crystal	space group	case	functional	remark	surface energy γ [J/m^2]
Cu4SnP10	R3m	(11-20) surface	r²SCAN	-	0.87
Sc$_{16}$GaGe$_{7}$Se$_{32}$(111) surface	P-43m	-	r²SCAN	-	0.49
CoSbSe(20-1) surface	P2/m	-	r²SCAN	-	0.68
AgCd2AlTe4	I-4	(105) surface	r2SCAN+rVV10	perhaps lowered by a distortion	0.48
Ti$_{3}$GaC$_{2}$ MAX phase(20-21) surface	-	-	r²SCAN	-	2.23
copper cadmium aluminum telluride CuCdAlTe$_{3}$	C222$_{1}$	(510)-oriented surface	r2SCAN+rVV10	-	0.50
potassium mercury tin selenide K$_{2}$HgSnSe$_{4}$	I-42m	(100)-oriented surface	r2SCAN+rVV10	-	0.34
gadolinium copper oxide Gd$_{3}$CuO$_{6}$	Cmc2$_{1}$	(201)-oriented surface	r²SCAN	may be polar	1.12
spinel zinc gallium oxide(100) surface	-	-	r2SCAN+rVV10	-	1.60
dysprosium nickel antimonide Dy$_{2}$NiSb$_{4}$	P-4m2	(101)-oriented surface, spin-unpolarized	r2SCAN+rVV10	-	1.06
thorium germanide Th$_{2}$Ge	I4/mcm	(103)-oriented surface	r2SCAN+rVV10	-	1.63
anti-Th3P4-type Y$_{4}$Sb$_{3}$(211) surface	-	-	r²SCAN	-	1.02
scandium osmium carbide Sc$_{3}$OsC$_{4}$	Immm	(112)-oriented surface	r2SCAN+rVV10	-	1.98
WPd$_{7}$ intermetallic	I4/mmm	(116)-oriented surface	GGA-PBEsol	-	1.93
VMo intermetallic	Cmmm	(001)-oriented surface	r²SCAN	-	2.97
strontium calcium palladium oxide Sr$_{2}$CaPd$_{3}$O$_{6}$	Fmmm	(010)-oriented surface	r²SCAN	-	1.09
ThZn$_{12}$ intermetallic	I4/mmm	(100)-oriented surface	r²SCAN	-	1.14
yttrium zirconium oxide Y$_{3}$ZrO$_{6}$	R-3	(10-11)-oriented surface	r2SCAN+rVV10	may be polar	1.34
distrontium silicate(010) surface	Pnma	-	r²SCAN	may be polar	1.66
bismuth manganese indium oxide Bi$_{12}$MnIn$_{3}$O$_{28}$	P1	(101)-oriented surface	r²SCAN	may be polar	0.60
tungsten digermanide(11-20) surface	P6$_{2}$22	-	r²SCAN	-	1.15
SrAl2As2O7	R32	(10-11) surface	r²SCAN	-	0.76
YSb$_{15}$Br$_{48}$(11-1) surface	Cm	-	r2SCAN+rVV10	-	0.17
Ga$_{11}$O$_{15}$N(001) surface	P1	-	r²SCAN	-	1.26
Y5Si3N9	Cmce	(111) surface	r²SCAN	perhaps lowered by a distortion	1.98
yttrium scandium oxide YScO$_{2}$	R-3m	(0001)-oriented surface	r2SCAN+rVV10	-	1.33
Ba3NiRu2O9	P63/mmc	(11-20) surface	r²SCAN	-	1.04
CaFNaO10Si4Sr	#2	(010) face	r²SCAN	perhaps lowered by a distortion	1.33
Cu$_{5}$Ag$_{3}$ intermetallic	P4/mmm	(001)-oriented surface	RPBE	-	0.63
niobium rhodium germanide NbRhGe	Pnma	(012)-oriented surface	r2SCAN+rVV10	-	2.53
strontium magnesium tetrafluoride(100) surface	P2$_{1}$	-	r²SCAN	-	0.45
nickel gold silicide Ni$_{4}$Au$_{2}$Si$_{7}$	C2/m	(40-1)-oriented surface, spin-unpolarized	r²SCAN	-	1.35